According to HSE06 hybrid DFT, Hg$_2$Mo$_2$O$_7$ in P$\bar{1}$ has a calculated smallest direct band-gap energy E$_g$,dir of 3.03 eV.